Computed values

reaction Rh(acac)(cod)(g) + 23/4 HCHO(g) → Rh(s) + 27/4 CH2CO(g) + CO(g) + 17/4 CH4(g), acac: acetylacetonate, cod: 1,5-cyclooctadiene by RPBE//rev-vdW-DF2 (remark: this method missed its lab check, putting depositions too far uphill) => reaction energy without zero-point or thermal corrections 0.10 eV, reaction free energy ΔG(T = 200 °C, pi = 1 bar for each gas) -4.80 eV, reaction free energy ΔG(T = 300 °C, pi = 1 bar for each gas) -5.71 eV, reaction free energy ΔG(T = 400 °C, pi = 1 bar for each gas) -6.62 eV
reaction Co(Me-amd)2(g) + 2 SiH4(g) → CoSi2(s) + HMe-amd(g) + CH3NCNCH3(g) + 1/2 C2H4(g) + 4 H2(g), HMe-amd: N,N'-dimethylacetamidine, Me-amd: N,N'-dimethylacetamidinate by optB88-vdW//rev-vdW-DF2 (remark: this method missed its lab check, putting depositions too far uphill) => reaction energy without zero-point or thermal corrections -0.98 eV, reaction free energy ΔG(T = 200 °C, pi = 1 bar for each gas) -3.10 eV, reaction free energy ΔG(T = 300 °C, pi = 1 bar for each gas) -3.50 eV, reaction free energy ΔG(T = 400 °C, pi = 1 bar for each gas) -3.91 eV